{"formula": "Pt3Zn", "case": "(111) film, about 9 Å thick", "xc": "DFT-PBE", "work function Φ [eV]": 5.22}
{"formula": "MgAl5", "case": "(010) film, ~7 Å slab cut parallel to the {110} planes of the cubic parent structure", "xc": "r2SCAN+SOC", "work function Φ [eV]": 3.94}
{"formula": "orthorhombic B5N2P3", "sg": "Imm2", "case": "(010)-oriented surface, 22.2 Å thick film", "xc": "DFT-PBE", "work function Φ [eV]": 5.16}
{"formula": "orthorhombic nickel monogermanide", "case": "(010)-oriented surface, 6.9 Å thick film", "xc": "PW91", "work function Φ [eV]": 4.61}